DFT results

The (110) surface plane of AgCaBa$_{4}$ (space group P4/mmm, no. 123) (thickness t = 5.8 Å) was studied in r²SCAN, where its surface energy equals 0.3 J/m2. The (010) surface plane of AlGaZn$_{2}$La (space group Imm2, no. 44) (thickness t = 10.5 Å) was studied in r2SCAN+SOC, where its work function equals 3.8 eV. Within SOGGA, an Au substitutional on Mn (Au$_{Mn}$) in MnPbNa$_{2}$Cl$_{6}$ (space group R3, no. 146) (1/4 substitution) (remark: doubtful: the moment doesn't fit the electron count, so bands are partly filled on this k-mesh) is found to have a net spin moment of the cell of 14.71 μB and a largest spin moment on one atom of 4.360 μB. Within HSE06, the neutral As vacancy (V$_{As}$) in AlIn$_{3}$P$_{2}$As$_{2}$ (space group C2, no. 5) (relative to the pure elements, supercell of 32 atoms) (remark: doubtful: it includes the strain energy of another functional's geometry) is found to have a formation energy of 3.2 eV. Within rVV10, InAl$_{4}$AgSe$_{8}$ (space group P$\bar{4}$2m, no. 111) (remark: doubtful: it includes the strain energy of another functional's geometry) is found to have a formation energy of -0.7 eV/atom. Pt$_{4}$La$_{2}$Mg$_{3}$Ca (space group C222, no. 21) was studied in r²SCAN, where its formation energy equals -0.9 eV/atom. A W substitutional on In (W$_{In}$) in TiAl3-type InPd$_{3}$ (space group I4/mmm, no. 139) (1/8 substitution) was studied in HSEsol, where its density of states within about 0.4 eV of the Fermi level equals 0.307 states/eV per atom. The (110) surface plane of Al$_{2}$Ni$_{2}$PtCo (space group P4mm, no. 99) (thickness t = 8.0 Å) was studied in r²SCAN (remark: doubtful), where its work function equals 4.9 eV.